Calculated properties

We ran r2SCAN meta-GGA on LaSn (Cmcm, #63) and found that its density of states within about 0.2 eV of the Fermi level is 0.744 states/eV per atom and its mean Fermi velocity is 3.374 10⁵ m/s.
We ran PET-OMat-S (machine-learned potential) on ZrTa2WC4 (C2/m) and found that its shear modulus (Hill average) is 179.8 GPa, its Young's modulus (Hill average) is 449.8 GPa, its Poisson's ratio (Hill average) is 0.251, its longitudinal speed of sound in a polycrystal is 6.582 km/s, its transverse speed of sound in a polycrystal is 3.798 km/s and its elastic Debye temperature is 557.7 K.
When GeSeTe (P21/m, #11) is calculated with rVV10, the volume is 28.7 Å³ per atom.
When a Li_Au center in Y4AuCu2Zn (R-3m, #166) (1 in 4) is calculated with HSE06 hybrid DFT, the density of states within about 0.4 eV of the Fermi level is 0.566 states/eV per atom.
When a Sb_Si center in ordered Sn0.5Ge0.25Si0.25 (P-6m2, #187) (1 in 8) is calculated with WC (remark: doubtful), the density of states within about 0.4 eV of the Fermi level is 0.186 states/eV per atom.
We ran r2SCAN+rVV10 on La5PSe4 (I4/mmm, #139) and found that its formation energy is -2.21 eV per atom.
We ran vdW-DF-C09 on the (100) surface plane of Hf2PdCu2 (P4/mbm, #127) (6.8 Å film) (remark: doubtful: it includes the strain energy of another functional's geometry) and found that its surface energy is 2.39 J/m².
We ran r2SCAN+D3(BJ) on Zr3TaSe8 (C2/m) and found that its mean spacing of the layers is 6.199 Å.
We ran r2SCAN meta-GGA on a neutral Pd vacancy in Ti4Fe3Pd (P4/mmm) (32-atom cell) (remark: doubtful: the result may have an error that comes from the set-up or the analysis) and found that its mean outward shift of the defect site's first shell of neighbours is -0.053 Å.
We ran GGA-PBEsol on the (110) surface plane of K2PdF4 (C2/m, #12) (15.0 Å film) and found that its calculated smallest direct gap is 1.942 eV.
When a neutral As-on-Ga antisite (site 2 of 2) in In6Ga2As7Sb (Cm) (48-atom cell) is calculated with DFT-LDA, the calculated gap between filled and empty levels is 0.000 eV.
We ran r2SCAN+SOC on an In_Pd center in BaPdNiGa (R3m, #160) (1 in 8) and found that its density of states within about 0.4 eV of the Fermi level is 0.550 states/eV per atom.
We ran BEEF-vdW on Hf6MnVN2 (Amm2, #38) (remark: doubtful: it includes the strain energy of another functional's geometry) and found that its energy of mixing from Hf3MnN and Hf3VN in the Cmcm structure is 19.76 meV/atom.
When a P_Se center (site 3 of 4) in ordered SnS1.2Se0.8 (Cm, #8) (1 in 8) is calculated with r2SCAN+D3(BJ), the substitution energy is 1.98 eV.
We ran GGA-PBEsol on an Ag_Rh center (next to 6 Al and 3 U) in URhAl (P-62m, #189) (1 in 9) and found that its density of states within about 0.4 eV of the Fermi level is 1.731 states/eV per atom, its spin polarisation near the Fermi level is 55.07 %, its net spin moment of the cell is 16.43 μB and its largest spin moment on one atom is 1.690 μB.
We ran HSE06 hybrid DFT on Sr2VInAl2S8 (P-42m, #111) and found that its bulk modulus is 35 GPa.